Benchmark for K3InP2 (Ibam)

Density
- calculated, HSE: 2.57 g/cm³
- calculated, r2SCAN+rVV10: 2.64 g/cm³
- calculated, r²SCAN: 2.58 g/cm³
- calculated, HSEsol: 2.65 g/cm³
- measured: 2.58 g/cm³ (orthorhombic, X-ray density)